revPBE predicts that ordered CdS0.5Se0.5 (space group P4/mmm) (remark: doubtful) has a density of electronic states g(E) within roughly 0.2 eV on either side of the Fermi level of 0.070 states/eV per atom.
r²SCAN predicts that ordered NbAs0.25P0.75 (space group C2) (remark: doubtful) has a density of electronic states g(E) within roughly 0.2 eV on either side of the Fermi level of 0.097 states/eV per atom.
PBE gives GaS (space group Fm-3m) a density of electronic states g(E) within roughly 0.2 eV on either side of the Fermi level of 0.440 states/eV per atom.
WC predicts that PdAuAg6 (space group P4/mmm) (-1.6% equibiaxial strain in (001)) has a density of electronic states g(E) within roughly 0.2 eV on either side of the Fermi level of 0.219 states/eV per atom.